At the mBJ level, trigonal NbO9Sr3TaZn [P3m1] (remark: doubtful) shows a reciprocal of the direction-averaged inverse hole effective mass of 0.970 mₑ.

At the DFT (r2SCAN) level, V_Te[0] (site 1 of 4) in orthorhombic magnesium cadmium telluride (MgCd7Te8) [Fmm2] (32-atom cell, μi = μi(pure element)) shows an E_f of 2.94 eV.

At the DFT (r2SCAN) level, Ta_Mg in hexagonal B2Mg (substituted fraction x = 1/18) shows a substitution energy E_sub of -1.92 eV.

At the DFT (PBEsol) level, Cu_i[0] in trigonal barium osmium bismuth oxide (BaOsBiO6) [P312] (27-atom host supercell) shows a density of states within about 0.4 eV of the Fermi energy of 0.353 states/eV per atom, a near-EF spin polarization of 37.57 %, a cell spin magnetic moment of 3.995 Bohr magnetons and a largest on-site spin moment of 0.664 Bohr magnetons.

According to DFT (r2SCAN), V_P[0] (site 1 of 6) in monoclinic As2Nb7P6Ta [Cm] (32-atom cell, μi = μi(pure element)) has an E_f of 4.45 eV.

According to DFT (r2SCAN), the (100) surface plane of tetragonal calcium rhodium silicide (CaRh2Si2) [I4/mmm] (slab thickness = 4.0 Å) has an electron work function of 4.09 eV.

At the TASK level, Nb_Ge in stannite-type Cu2GeTe4Zn (substituted fraction x = 1/5) shows a cell spin magnetic moment of 1 Bohr magnetons and a largest on-site spin moment of 1.077 Bohr magnetons.

According to hybrid DFT (HSE06), the (010) surface plane of orthorhombic GeO4Si [Cmmm] (slab thickness = 15.3 Å) has a calculated bandgap of 4.38 eV.